Computed values

- o-hafnium(IV) oxide [Pca2$_{1}$], N$_{\mathrm{O}}$ defect, on the O site with 4 Hf neighbours at a mean 2.18 Å, net spin 1 μB at charge 0 and 0 μB at charge -1, in a metastable form at charge 0: r2SCAN ΔQ in the one-dimensional configuration coordinate diagram (0/-1) 3.19 amu^½ Å, largest single-atom relaxation between charge states 0 and -1 0.12 Å
- InGaZnO$_{4}$ (indium gallium zinc oxide) [P2/m], Va$_{\mathrm{Ga}}$-Hf$_{\mathrm{In}}$ associate, with its cations ordered, on the In site with 6 O neighbours at a mean 2.19 Å, net spin 2 μB at charge 0 and 1 μB at charge -1: HISS (remark: one charge is never the lowest (negative U)) ΔQ in the one-dimensional configuration coordinate diagram (0/-1) 3.71 amu^½ Å, largest single-atom relaxation between charge states 0 and -1 0.26 Å
- interstitial O near the interface of amorphous HfO2 on monolayer MoS2, 3.7 Å into the amorphous HfO2 from interface 2, bonded to 1 Hf + 1 O at charge +1, bonded to 3 Hf at charge -2: HSE06+D3(BJ) (remark: one site in one model; the defect moves or rebonds away from this site; its depth differs with its charge; this method missed its lab check; includes rebonding) ΔQ = (Σ m$_{i}$ ΔR_i²)^½ between charge states 0 and -2 24.5 amu^½ Å
- sphalerite (zinc monosulfide), N$_{\mathrm{S}}$ defect, net spin 0 μB at charge +1 and 1 μB at charge 0: HISS (remark: it has rearranged away from the named sites) ΔQ in the one-dimensional configuration coordinate diagram (+1/0) 10.28 amu^½ Å, largest single-atom relaxation between charge states +1 and 0 1.03 Å
- β-trisilicon tetranitride, Va$_{\mathrm{N}}$-Ti$_{\mathrm{Si}}$ associate, on the N site with 3 Si neighbours at a mean 1.74 Å, net spin 0 μB at charge -1 and 1 μB at charge -2, in a metastable form at charge -1: HSE06 ΔQ in the one-dimensional configuration coordinate diagram (-1/-2) 0.93 amu^½ Å, largest single-atom relaxation between charge states -1 and -2 0.09 Å
- α-aluminum(III) oxide [R$\bar{3}$c], H$_{\mathrm{i}}$-Mg$_{\mathrm{Al}}$ associate, net spin 1 μB at charge +1 and 0 μB at charge 0, in a metastable form at charge +1: HISS (remark: one charge is never the lowest (negative U)) ΔQ in the one-dimensional configuration coordinate diagram (+1/0) 1.98 amu^½ Å, largest single-atom relaxation between charge states +1 and 0 0.23 Å
- GaSb (gallium(III) antimonide), Va$_{\mathrm{Ga}}$ defect, net spin 2 μB at charge -1 and 1 μB at charge -2: HISS (remark: the spin is unsure) ΔQ in the one-dimensional configuration coordinate diagram (-1/-2) 3.29 amu^½ Å, largest single-atom relaxation between charge states -1 and -2 0.11 Å
- AlN (aluminium nitride), Ir$_{\mathrm{Al}}$ defect, net spin 1 μB at charge -3 and 0 μB at charge -4: r2SCAN (remark: an unsure charge correction; one charge would lose its carrier to a band) ΔQ in the one-dimensional configuration coordinate diagram (-3/-4) 4.99 amu^½ Å, largest single-atom relaxation between charge states -3 and -4 0.31 Å